Simulation summary

CoFe, slab model of the (110) surface, about 8 Å thick by DFT (LDA) → density of states within about 0.2 eV of the Fermi energy 0.831 states/eV per atom, spin polarization around the Fermi energy -62.11 %, highest spin moment of any atom 2.763 μB
ZrN, slab model of the (10-10) surface, about 8 Å thick, with Hf for the outermost Zr by vdW-DF-C09 → density of states within about 0.2 eV of the Fermi energy 0.361 states/eV per atom
Mn3Ir (#194) by DFT-PBE → density of states within about 0.2 eV of the Fermi energy 1.103 states/eV per atom
Pd(111) surface, 18.2 Å film by DFT-r2SCAN → density of states within about 0.2 eV of the Fermi energy 2.114 states/eV per atom
NbSb2(110) surface (#12), 10.0 Å film by DFT-PBEsol → density of states within about 0.2 eV of the Fermi energy 0.479 states/eV per atom
CrNiTe2, slab model of the (11-20) surface, about 8 Å thick by DFT-PBEsol → density of states within about 0.2 eV of the Fermi energy 0.768 states/eV per atom, spin polarization around the Fermi energy 26.13 %, highest spin moment of any atom 3.186 μB
Fe3Ni, slab model of the (111) surface, about 8 Å thick by DFT-PBEsol → density of states within about 0.2 eV of the Fermi energy 1.257 states/eV per atom, spin polarization around the Fermi energy -34.77 %, highest spin moment of any atom 2.632 μB
RhPt(110) surface (#123), 11.6 Å film by DFT-PBEsol → density of states within about 0.2 eV of the Fermi energy 1.781 states/eV per atom